First-principles data

With PBEsol ΔSCF on r²SCAN geometries, we obtain for a Ti atom (bonded to 5 N at 1.94 to 2.14 Å and 1 O at 2.17 Å; bonded to the added O; 2.2 Å into the electrode from the electrode's other outer plane) at O on N's site (4.3 Å into the electrode from the electrode's outer plane) in a stack of TiN(001)/a-Al2O3/TiN(001) stack with 5.2 extra O atoms per nm² (remark: atoms' shifts narrowly missed their lab check; one small model of the interface; the stack has a lower, rebuilt form) a Ti 2p binding energy shift with respect to the same atom without the defect of 0.09 eV, a Ti 2p initial-state shift referenced to the same atom without the defect of 0.14 eV and a final-state component of the Ti 2p CLS vs. the same atom in the defect-free cell of -0.05 eV.
With rev-vdW-DF2//r²SCAN+rVV10, we obtain for the removal of one surface atom as SiO(g) on initially bare Si0.5Ge0.5(100), with buckled dimers (p(2×2)), after adsorbing 9.8 O per nm² (1.23 nm² cell) (remark: not checked against measurements; a rebuilt layer, which a real surface needn't reach; an upper bound; one random arrangement of the alloy) a removal energy of the most easily removed site found, with surface species providing any ligands of 4.00 eV.